{"compound": "Ca2Mg2NiAs3", "space_group": "P6_3/mmc", "method": "r2SCAN", "Fermi-level density of states [per eV per atom]": 0.31}
{"compound": "Fe6RhSi", "space_group": "P4/mmm", "method": "r2SCAN", "Fermi-level density of states [per eV per atom]": 0.70}
{"compound": "NiPt6Al", "space_group": "Fmmm", "method": "r2SCAN", "Fermi-level density of states [per eV per atom]": 0.79}
{"compound": "ScTiPt2", "space_group": "Pmma", "method": "r2SCAN", "Fermi-level density of states [per eV per atom]": 0.58}
{"compound": "MgIn5", "space_group": "P4/mmm", "method": "r2SCAN", "Fermi-level density of states [per eV per atom]": 0.41}
{"compound": "BaAl", "space_group": "P63/mmc", "method": "r2SCAN+rVV10", "Fermi-level density of states [per eV per atom]": 0.32}
{"compound": "Pd5Ag2Au5", "space_group": "C2/m", "method": "r2SCAN", "Fermi-level density of states [per eV per atom]": 0.39}
{"compound": "Rh3Ir2Zn", "space_group": "P4/mmm", "method": "r2SCAN", "Fermi-level density of states [per eV per atom]": 1.07}
{"compound": "WAlSi", "space_group": "P3_212", "method": "r2SCAN", "Fermi-level density of states [per eV per atom]": 0.49}
{"compound": "BaSr2Ca6", "space_group": "P-6m2", "method": "r2SCAN", "Fermi-level density of states [per eV per atom]": 0.73}
{"compound": "LaPt2Au3", "space_group": "P6/mmm", "method": "r2SCAN", "Fermi-level density of states [per eV per atom]": 0.22}
{"compound": "La3Co4", "space_group": "Immm", "method": "r2SCAN", "Fermi-level density of states [per eV per atom]": 0.31}
{"compound": "Ti3Fe2Ni", "space_group": "P4/mmm", "method": "r2SCAN", "Fermi-level density of states [per eV per atom]": 0.62}
{"compound": "Zr3Ir2Pd", "space_group": "Cmmm", "method": "r2SCAN", "Fermi-level density of states [per eV per atom]": 0.74}
{"compound": "Ta3Te2Se4", "space_group": "P3m1", "method": "r2SCAN+rVV10", "Fermi-level density of states [per eV per atom]": 0.42}
{"compound": "La2Cu5Si3", "space_group": "Ibam", "method": "r2SCAN", "Fermi-level density of states [per eV per atom]": 0.51}